Ge(111) surface covered with adsorbed hydrogen, reaction GaCl3(g) + H* → GaCl2* + HCl(g) (exchange with a surface group; the two bonds swap partners) at a surface Ge atom, surface cell area 1.25 nm²
functional: ωB97M-V//r2SCAN+rVV10 with a CCSD(T) cluster correction
remark: not checked against measurements
activation energy from the adsorbed state: 1.37 eV
ETS relative to separated reactants: 0.75 eV
reverse reaction barrier relative to the adsorbed product state: 1.03 eV